First-principles data

gallium sesquioxide [C2/m] (β-gallia-type structure, axes b < c < a, β = 104°, in tension along [10-1], other stresses relaxed) was studied in RPBE (remark: not checked against measurements; in r2SCAN an instability sets in before the peak), where its engineering strain at the peak of the tensile stress–strain curve equals 7.5 %.
Within optB88-vdW, tungsten(IV) selenide [P63/mmc] (2H polytype, in tension along [0001], other stresses relaxed) (remark: not checked against measurements) is found to have an engineering strain at the peak of the tensile stress–strain curve of 10 %.
niobium(III) nitride [Fm-3m] (in tension along [100], other stresses relaxed) was studied in GGA-PBEsol (remark: not checked against measurements; in r2SCAN the structure is unstable, or nearly so, even before it's strained; earlier instabilities weren't tested), where its engineering strain at the peak of the tensile stress–strain curve equals 12.5 %.
Within GGA-PBEsol, elemental tantalum [Im-3m] (in tension along [110], other stresses relaxed) (remark: not checked against measurements; in r2SCAN an instability sets in before the peak) is found to have an engineering strain at the peak of the tensile stress–strain curve of 35 %.
Within GGA-PBEsol, zinc monoxide [P63mc] (wurtzite structure, in tension along [2-1-10], other stresses relaxed) (remark: not checked against measurements) is found to have an engineering strain at the peak of the tensile stress–strain curve of 17.5 %.
CaF2 [Fm-3m] (fluorite-type structure, in tension along [110], other stresses relaxed) was studied in r²SCAN (remark: not checked against measurements; in r2SCAN an instability sets in before the peak), where its engineering strain at the peak of the tensile stress–strain curve equals 25 %.
lithium metaniobate [R3c] (LiNbO3-type structure, in tension along [10-11], other stresses relaxed) was studied in GGA-PBEsol (remark: not checked against measurements; the structure may change to another form before the highest stress; in r2SCAN an instability sets in before the peak), where its engineering strain at the peak of the tensile stress–strain curve equals 18.8 %.
zirconium(IV) oxide [P42/nmc] (tetragonal structure, in tension along [001], other stresses relaxed) was studied in GGA-PBEsol (remark: not checked against measurements; in r2SCAN an instability sets in before the peak), where its engineering strain at the peak of the tensile stress–strain curve equals 15 %.
Within GGA-PBEsol, elemental silicon [Fd-3m] (in tension along [211], other stresses relaxed) (remark: not checked against measurements) is found to have an engineering strain at the peak of the tensile stress–strain curve of 22.5 %.
Within RPBE, In [I4/mmm] (body-centred tetragonal structure, in tension along [110], other stresses relaxed) (remark: not checked against measurements; in r2SCAN the structure is unstable, or nearly so, even before it's strained; the functionals may not fail in the same way; earlier instabilities weren't tested; the crystal gives way abruptly) is found to have an engineering strain at the peak of the tensile stress–strain curve of 20.3 %.
Within GGA-PBEsol, strontium titanium trioxide [Pm-3m] (cubic perovskite structure, in tension along [111], other stresses relaxed) (remark: not checked against measurements; in r2SCAN the structure is unstable, or nearly so, even before it's strained; another distortion may set in much earlier; earlier instabilities weren't tested) is found to have an engineering strain at the peak of the tensile stress–strain curve of 45 %.
GeTe [R3m] (polar rhombohedral structure, in tension along [0001], other stresses relaxed) was studied in GGA-PBEsol (remark: not checked against measurements; the functionals may not fail in the same way), where its engineering strain at the peak of the tensile stress–strain curve equals 15 %.